Computed values

According to PBEsol, AlB$_2$N$_3$ (Imm2) (uniaxial strain ε = -1% along [010]) has a strain energy E$_s$ of 1.342 meV/atom and a uniaxial stress (+ tensile, − compressive) of -5.853 GPa.

At the vdW-DF-C09 level, CdZn2STe2 (I-4m2) (+3% uniaxial strain along [001]) shows a strain energy E$_s$ of 2.607 meV/atom and a uniaxial stress (+ tensile, − compressive) of 1.075 GPa.